First-principles data

We ran r2SCAN on a Ge dangling bond (backed by three Ge) near the interface of HfO2 on Ge(001) (0.7 Å into the Ge from interface 2, the lower (001) face of Ge against HfO2, total charge 0, reaction: among the atoms of Ge• + HCl, a step that breaks Ge-Ge, Hf-O and O-H and forms Ge-H and Hf-Cl) (remark: one path at one site in one model; a more direct path may be much lower; the end is hardly a minimum; the climb out of an intermediate well exceeds this barrier; more than one step, with one saddle converged; the products have a lower arrangement; not checked against measurements) and found that its reverse barrier is 0.00 eV.